Computed values

## TaCoB2 (#62)
r2SCAN results
modulus of rigidity (G): 194 GPa
E: 482 GPa
Poisson ratio (ν): 0.24
ρ_calc: 11.6 g/cm3
hydrostatic bulk modulus: 314 GPa
universal anisotropy: 0.21

## Cu2NiAl (#123)
r2SCAN results
modulus of rigidity (G): 59.8 GPa
E: 160 GPa
Poisson ratio (ν): 0.34
ρ_calc: 7.60 g/cm3
hydrostatic bulk modulus: 169 GPa
universal anisotropy: 3.4